crystal, system, theory, remark, "log10 of the reaction probability per collision from the gas (300 °C, if the layer doesn't block it)"
"*Si2H6 → *SiH3SiH2 + *H on (CH3)3CN*-precovered Mo(110), 2.9 (CH3)3CN* nm⁻²", periodic surface cell of 1.75 square nanometres, harmonic transition-state theory on optB88-vdW//rev-vdW-DF2, the same calculation in rev-vdW-DF2 missed its lab check on clean surfaces' barriers; the saddle is mainly another motion than the bond's breaking, -2.5
elementary step HCOOH* → COOH* + H* on EtCp-covered Ru(0001) (1.3 EtCp nm⁻²), periodic surface cell of 1.59 square nanometres, harmonic transition-state theory on optB88-vdW//rev-vdW-DF2, the same calculation in rev-vdW-DF2 missed its lab check on clean surfaces' barriers; any barrier to entering the layer is left out, 0.0